Simulation summary

Crystal, Symmetry, Case, Functional, Result
nickel oxide NiO, -, "2D sheet, -1.6% in-plane uniaxial strain perpendicular to the shortest lattice vector", rigid-ion Morse (force field), strain energy 3.936 meV per atom; uniaxial stress as force per unit width (positive for tension) -1.976 N/m
SnGe2Te3, P-3m1, +1% biaxial strain in the (0001) plane, PBE, strain energy 1.429 meV per atom; average in-plane stress (tensile positive) 0.790 GPa